Calculated properties

formula & space group & functional & remark & formation energy referenced to the Fm$\bar{3}$m phases of Sr$_{2}$AlNbO$_{6}$ and Ba$_{2}$AlNbO$_{6}$ [meV per atom] \\
\hline
NbAlSrBaO$_{6}$ & #216 & r²SCAN & doubtful: the cell and its end members may not have kept one structure & 8.315 \\